crystal  space group  functional  formation energy [eV per atom]
CoMn3(PO4)4  Pm  r2SCAN+U  -2.22